MnFeCo3Ni3 [Cccm] by PBEsol → density of states within about 0.4 eV of the Fermi energy 1.249 states/eV per atom, spin polarization around the Fermi energy -4.06 %, arithmetic mean of the Voigt and Reuss shear moduli 106.3 GPa, VRH Young's modulus 268.6 GPa, maximum zone-centre phonon frequency ω_max of the modelled cell 319.2 cm-1, maximum site-projected spin moment 2.640 μB
Sb6 Sc1 Y5 [C2/m, #12], -1.5% biaxial strain in the (001) plane by r2SCAN → density of states within about 0.4 eV of the Fermi energy 0.131 states/eV per atom, elastic strain energy 4.550 meV atom⁻¹, average in-plane stress (tensile positive) -1.666 GPa
Mo3 S6 Te2 Ti1 [P3m1, #156], on the lattice of ZrMo3S6Te2 by HSE06+D3(BJ) → density of states within about 0.4 eV of the Fermi energy 0.151 states/eV per atom
Ag4 V1 [C2/m, #12] by r2SCAN → density of states within about 0.4 eV of the Fermi energy 0.466 states/eV per atom, maximum zone-centre phonon frequency ω_max of the modelled cell 194.4 cm-1, maximum site-projected spin moment 2.735 μB
Mo3 Te8 V1 [Pmm2, #25] by LDA → density of states within about 0.4 eV of the Fermi energy 0.447 states/eV per atom, maximum site-projected spin moment 0.000 μB
Al2 Co1 Nb1 [I4/mmm, #139], spins alternating (110) planes by rMS-RPBEl → density of states within about 0.4 eV of the Fermi energy 0.772 states/eV per atom, maximum site-projected spin moment 1.614 μB
Au2 Co1 Cu1 Ge2 [Immm, #71] by PBEsol → density of states within about 0.4 eV of the Fermi energy 0.617 states/eV per atom
Bi1 P2 Sc3 [P6₃/mmc, #194], -4.5% uniaxial strain along [0001] by HSE06 (remark: doubtful: the average over energy may be far from the value at the Fermi level itself, and can even change the other way) → density of states within about 0.4 eV of the Fermi energy 0.263 states/eV per atom
Bi1 In4 Sb3 Sn4 [P3m1, #156] by PBEsol → density of states within about 0.4 eV of the Fermi energy 0.427 states/eV per atom
Al6 Co4 Ni1 Rh1 [Imm2, #44], +1% uniaxial strain along [001], other dimensions held by PBEsol → density of states within about 0.4 eV of the Fermi energy 0.518 states/eV per atom, spin polarization around the Fermi energy 6.53 %, maximum site-projected spin moment 0.209 μB, elastic strain energy 1.215 meV atom⁻¹, tension-positive uniaxial stress 3.323 GPa
Al1 As3 Ga5 N3 [P3m1, #156], +2.4% biaxial strain in the (0001) plane, other dimensions held by PBEsol → density of states within about 0.4 eV of the Fermi energy 0.123 states/eV per atom, elastic strain energy 12.42 meV atom⁻¹, average in-plane stress (tensile positive) 4.863 GPa
Cu4 Li1 Pt7 [Pmm2, #25] by HSE06 → density of states within about 0.4 eV of the Fermi energy 0.461 states/eV per atom
Ag3 Al1 Ba3 Cd2 Ge6 [F222, #22] by r2SCAN → density of states within about 0.4 eV of the Fermi energy 0.252 states/eV per atom
In7 La4 Li2 Mg1 Pt2 [P1, #1], -1.5% biaxial strain in the (001) plane, other dimensions held by r2SCAN → density of states within about 0.4 eV of the Fermi energy 0.583 states/eV per atom, elastic strain energy 5.099 meV atom⁻¹, average in-plane stress (tensile positive) -2.357 GPa
In6N3P2As [Pmm2] by PBEsol → density of states within about 0.4 eV of the Fermi energy 0.200 states/eV per atom
C₁₆H₈F₂N₂Te₂ [P2₁/c, #14] by r²SCAN+D3(BJ) → density of states within about 0.4 eV of the Fermi energy 0.043 states/eV per atom
Fe3 Pt1 Zr8 [C222, #21], +3.6% shear strain between [001] and [010] by PBEsol → density of states within about 0.4 eV of the Fermi energy 1.139 states/eV per atom, elastic strain energy 1.007 meV atom⁻¹, τ_shear 0.471 GPa
Cs2 Ni1 Rh1 S4 [P2/c, #13] by r²SCAN+rVV10 → density of states within about 0.4 eV of the Fermi energy 0.283 states/eV per atom, spin polarization around the Fermi energy 91.44 %, maximum site-projected spin moment 0.954 μB
S3 Se5 Sn2 V2 [P3m1, #156], spins alternating (10-10) planes by rev-vdW-DF2 → density of states within about 0.4 eV of the Fermi energy 0.563 states/eV per atom, maximum site-projected spin moment 1.100 μB, total energy referenced to the ferromagnetically initialised calculation 63.31 meV per V atom
Hf6 N2 Ti1 Zr1 [I4/mmm, #139] by r²SCAN+SOC → density of states within about 0.4 eV of the Fermi energy 0.823 states/eV per atom
C4 Mo1 Nb2 Ta1 [P-1, #2], P-1 order by PBEsol (remark: doubtful: the cells may differ in a second way, such as a distortion that only some of them made, so their differences needn't come from the stated change) → density of states within about 0.4 eV of the Fermi energy 0.321 states/eV per atom, configurational energy (C2/m ordering taken as zero) -4.107 meV atom⁻¹
Sc3SnO2 [P63/mmc], +2.25% shear strain between [0001] and [1-100] by HSE06 → density of states within about 0.4 eV of the Fermi energy 0.362 states/eV per atom, elastic strain energy 1.893 meV atom⁻¹, τ_shear 1.889 GPa
Ir2As5O12 [C2/m] by MS1 → density of states within about 0.4 eV of the Fermi energy 0.339 states/eV per atom, spin polarization around the Fermi energy -0.94 %, maximum site-projected spin moment 0.344 μB
HfZrZn12In2 [I4/mmm], on the lattice of HfZrPd12In2 by rMS-RPBEl → density of states within about 0.4 eV of the Fermi energy 0.426 states/eV per atom